Computed values

At the HISS level, interstitial C near the interface of SiO2 on 4H-SiC(1-100) (5.7 Å into the amorphous SiO2 from interface 1, bonded to 1 O + 1 Si at charge +2, bonded to 1 O + 2 Si at charge -2) (remark: one site in one model; a metastable level in HSE06; includes a wider rearrangement of the stack; its depth differs with its charge; the same calculation in HSE06 missed its lab check) shows a (+2/+1) charge transition level above the VBM of 4H-SiC of 0.56 eV.